Simulation summary

Formula, Symmetry, Method, Remark, Energy of mixing from Ge3Si3N8 and Ge3Sn3N8 in the P-6 structure [meV/atom]
Ge3SnSi2N8, Pm, PET-OMat-S+D3(BJ) (machine-learned potential), doubtful: the cell and its end members may not have kept one structure, 57.68
Ge3Sn2SiN8, No. 6, HSE06, doubtful: it includes the strain energy of another functional's geometry, 56.51